DFT results

According to r2SCAN, Zr4Cu3As8 (P-42m) (slab: large) has an E_ads(O) from r2SCAN of -1.001 eV, a DFT-r2SCAN OOH adsorption energy of 1.80 eV and a r2SCAN adsorption energy of O relative to that of OOH of -2.80 eV.